Calculated properties

Zn3Si (Cmmm); r2SCAN+SOC; formation energy 0.22 eV per atom
Ba2AlGa3O8 (P1); DD-RSH-CAM+SOC; theoretical band gap 7.17 eV